optB88-vdW run on monoclinic Y3LuSb2Te2 in Cm, #8 (remark: doubtful: it includes the strain energy of another functional's geometry) finished: excess enthalpy over a mechanical mixture of R-3m Y2SbTe and R-3m Lu2SbTe = 0.355 meV per atom